crystal; system; method; remark; result
gaseous SiF3(Me-amd); name: (N,N'-dimethylacetamidinato)trifluorosilane; ωB97X-D3(BJ); -; zero-point energy 3.888 eV
HfO2(-111) (monoclinic, hydroxylated, 2.3 terminal OH nm⁻² + 2.3 bridging OH nm⁻²); "surface Hf atom (bonded to 6 O, and to Xe of the adsorbate; 1.9 Å below the adsorbate-free surface's top heavy atom) beside reacted XeF2 (split into Xe (on Hf) and 2 × F (on Hf)), coverage 0.76 per nm²"; PBEsol ΔSCF on r2SCAN+rVV10 geometries; "its lab check passed, but had no case like this; its calibration, in a metal, may not carry over; other products may be lower; less sure for a transition metal in a compound"; core-level Hf 4f7/2 binding energy (from the vacuum level of the adsorbate-free surface, calibrated to one measured line) 21.04 eV
H_i near the a-Al2O3/a-In3GaZn2O8 interface; 0.2 Å into the amorphous Al2O3 from interface 2, bonded to 1 O at charge +1, bonded to 1 Ga at charge -1; hybrid DFT (HSE06); "one site in one model; one charge is only metastable; its depth differs with its charge; this method missed its lab check; includes rebonding"; mass-weighted displacement ΔQ between the charge states (+1/-1) 16.2 amu^½ Å
a 4-atom Ag cluster on bare Ge(100), with buckled dimers (p(2×2)); lowest form found, unreacted with the surface; r2SCAN+rVV10; this method missed its lab check; "energy per atom relative to the bulk metal 0.48 eV; binding energy per atom against free atoms (positive if bound) 2.69 eV; energy to split into adsorbed clusters of 2 and 2 atoms 0.58 eV"
Mo substituting for one Al atom in the top layer of Al/Co-terminated CoAl(110); -; r2SCAN+rVV10 on rescaled rev-vdW-DF2 geometries; "the same calculation in rev-vdW-DF2 missed its lab check on pure metals; the slab may have a lower magnetic state"; "substitution energy (Mo taken from solid Mo, Al returned to solid Al) 1.64 eV; segregation energy (from the like site 4.1 Å deep, negative if this site is favored) -0.39 eV"
InGaZnO4 (amorphous); "In atom (bonded to 7 O; to 6 O without the defect; 2.65 Å from the defect) at interstitial H (charge -1; as a hydroxyl; nearest metals Zn at 2.5 Å, Zn at 2.6 Å, In at 2.6 Å, In at 2.8 Å and Ga at 2.9 Å)"; DFT (r2SCAN); "such values missed their lab check, which had only other elements; a learned potential made the glass; metals trap two of the electrons, and in HSE06 such forms are almost never as stable as charge +1; includes a lasting rearrangement of the glass"; "quadrupole coupling C_Q of ¹¹⁵In 103 MHz; field-gradient asymmetry η 0.47"
unsupported (100) slab of rutile TiO2 (space group P42/mnm) containing 3 cation layers; bare; r2SCAN+rVV10; not checked against measurements; "surface stress along the cell's 2.95 Å edge (positive if tensile) 2.40 N/m; surface stress perpendicular to the cell's 2.95 Å edge (positive if tensile) -1.00 N/m; magnitude of the shear surface stress along the cell's 2.95 Å edge 0.05 N/m"
Si(100)-(2×1), with one NH2 and one H on each dimer, and every NH2 on the same side of the row; recoil ejection of NH2 from the surface, kick along the outward normal to the group NH2 as a whole, which has 1 N-Si bond to the surface and whose N lies 0.61 Å below the highest atom, 1.18 nm² cell at 0 K, one trajectory after a recoil of 4.814 eV; r2SCAN molecular dynamics; -; "magnetic moment within the NH2's atomic spheres (at 7.41 fs) 0.00 μB; magnetic moment within the NH2's atomic spheres (at 16.19 fs) 0.00 μB; magnetic moment within the NH2's atomic spheres (at 28.19 fs) 0.44 μB; magnetic moment within the NH2's atomic spheres (at 46.19 fs) 0.56 μB"
isolated system of one neutral iron atom and one neutral tantalum atom; lowest electronic state found, relative to the separate atoms; scalar-relativistic Hartree-Fock; "not checked against measurements; lacks spin-orbit coupling, which matters here"; "interaction energy (1.6 Å apart) 10.07 eV; interaction energy (1.8 Å apart) 5.330 eV"
HF2⁻ attack on Si(OH)3-H in water leading to Si–H cleavage; 3 further explicit waters, etchant at 1 mol/L, associative path; ωB97M-V/C-PCM//B3LYP-D4; this method missed its lab check; "Gibbs energy of the reactant complex relative to the separated reactants (25 °C) 3.7 kJ/mol; Gibbs energy of the first transition state relative to the separated reactants (Si-F forms and H transfer, 25 °C) 45.3 kJ/mol; Gibbs energy of the intermediate relative to the separated reactants (adduct, 25 °C) 18.4 kJ/mol; Gibbs energy of the second transition state relative to the separated reactants (Si-H breaks and H transfer, 25 °C) 57.6 kJ/mol; Gibbs energy of the product complex relative to the separated reactants (25 °C) -92.7 kJ/mol"
Pca2₁ HfO2 with 3.12% Si on the cation sites; stress-free, one quasi-random Hf31SiO64 cell, lowest unconstrained path found for polarization reversal in 32 formula units; r2SCAN+rVV10; not checked against measurements; switching barrier 31.7 meV per formula unit
amorphous SiO2 with 4.1 OH/nm²; "reaction Ru(chd)(CO)3 → Ru(chd)(CO)2* + CO (Ru(chd)(CO)3 = tricarbonyl(1,3-cyclohexadiene)ruthenium) at a full inhibitor layer of butylphosphonic acid (bound by BuPO3H2 + OH* → PC4H10O3* + H2O; 3.4 per nm²), less one molecule per cell,, 1.45 nm² cell"; optB88-vdW//r2SCAN+rVV10; "not checked against measurements; one patch of a glass that a learned potential made; the slab has a lower form"; "reaction energy (from the separated reactants to the adsorbed products) 0.64 eV; reaction energy (from the separated reactants to the separated products) 0.85 eV"
Be-Zr co-doped wurtzite AlN with 12.5% Be and 12.5% Zr on the cation sites; stress-free, one quasi-random Al36Be6Zr6N48 cell; DFT (r2SCAN); the same calculation in r2SCAN+rVV10 missed its lab check; "optical permittivity perpendicular to c 4.82; optical permittivity along c 5.03"
Σ57(445)[1-10] STGB in bcc W; -; DFT (r2SCAN); -; shortest W-W distance 2.42 Å
a 6-atom Ru cluster on bare α-Al2O3(0001); lowest heaped or upright form; r2SCAN+rVV10; -; "shortest Ru-Ru distance within the cluster 2.25 Å; shortest distance to a surface O atom 2.01 Å; net Bader charge on the cluster -0.20 e; net Hirshfeld spin moment on the cluster 5.7 μB; adhesion energy against the free cluster frozen in this shape (positive if bound) 6.83 eV"
tetragonal BaTiO3(001) film (space group P4mm) between two short-circuited SrO-terminated SrRuO3(001) electrodes; 17 cation planes thick, ending in TiO2, cubic perovskite SrRuO3 strained to fit the film, abrupt single-domain model, with Zr in place of all the outermost cations at its top interface, polarized toward the top interface; HSE06 band edges on the r2SCAN+rVV10 line-up; this method missed its lab check; "electron barrier (interface that the polarization points away from) 1.61 eV; electron barrier (interface that the polarization points toward) 1.07 eV; hole barrier (interface that the polarization points away from) 1.72 eV; hole barrier (interface that the polarization points toward) 2.25 eV"
bare TiN(100); "bis(tert-butylimido)bis(dimethylamido)molybdenum adsorbed on a full inhibitor layer of butanal (bound by butanal → C4H7O* + ½ H2; 5.6 per nm²), 1.78 nm² cell, gas at 10 Pa"; transition-state theory on optB88-vdW//r2SCAN+rVV10; "not checked against measurements; its electronic state is in doubt; with estimated vibrations"; log10 of the equilibrium fractional coverage by the intact molecule, ignoring reactions (250 °C) -7.0
gaseous Ni(acac)2⁻; doublet, anion of: bis(acetylacetonato)nickel; ωB97X-D3(BJ); -; "Ni-O distance (center to ligand) 2.036 Å; smallest O-Ni-O angle 90 degrees; largest O-Ni-O angle 180 degrees"
3C-SiC; aluminum on the carbon site (AlC), charge +3, 2 unpaired electrons, Al relaxed off the site, like an interstitial beside a vacancy; DFT (PBEsol); "its small supercell probably lowers the symmetry; from a small supercell, whose images affect the defect strongly"; "on-site force constant of Al (softest direction) 10.2 eV/Å²; on-site force constant of Al (intermediate direction) 19.4 eV/Å²; on-site force constant of Al (stiffest direction) 19.7 eV/Å²"
dissociation of adsorbed CNH into CN* and H* on Si-terminated t-MoSi2(112) (tetragonal); -; r2SCAN+rVV10//rev-vdW-DF2; the same calculation in rev-vdW-DF2 missed its lab check; activation barrier from the adsorbed reactant 1.30 eV
S substituting for Si at the Σ9 (221)[1-10] symmetric tilt grain boundary in fluorite CoSi2; 0.79 solute atoms per nm²; LAK + Landauer transport; "the same calculation in r2SCAN missed its lab check on pure metals' clean boundaries; may not be converged"; "specific resistance added to the clean boundary's -0.080 fΩ m²; specific resistance 1.97 fΩ m²; mean electron reflection probability 61.4 %; Landauer conductance per area 0.3114 ×10¹⁵ S/m²"
amorphous InGaZnO_x (In/Ga/Zn molar ratio 2/1/1); "Ga atom (with a share of the trapped electrons; neighbours O at 1.81, 1.85 and 1.93 Å; nearest metal In at 2.67 Å; 1.91 Å from the defect) at an O vacancy (charge 0; the missing O was bonded to 3 In and 1 Ga; nearest metals In at 1.8 Å, Ga at 1.9 Å, In at 2.6 Å, In at 3.4 Å and In at 3.6 Å)"; DFT (r2SCAN); "such values missed their lab check; a learned potential made the glass"; "quadrupole coupling C_Q of ⁷¹Ga 15.7 MHz; field-gradient asymmetry η 0.65"
Mo(110) + (2×1)-O(3-fold hollow) at θ = 1/2; reaction aniline → C6H6N* + H* (by C-H scission, with the H going to the surface's O), 1.12 nm² cell; RPBE//r2SCAN+rVV10; r2SCAN+rVV10 missed its lab check on barriers; "activation barrier (from the adsorbed state) 1.36 eV; transition-state energy (relative to the separated reactants) 1.44 eV"
OH-terminated monoclinic ZrO2(-111) (4.5 bridging OH nm⁻²); band of the O-H stretch of weakly hydrogen-bonded OH bonded to two Zr (one mode per cell) at the reacting site after the step O-H* + MoO2Cl2 → O-MoO2Cl* + HCl, 1.3 nm² cell; rev-vdW-DF2; the product may have lower forms; mean length of the stretching bonds 0.980 Å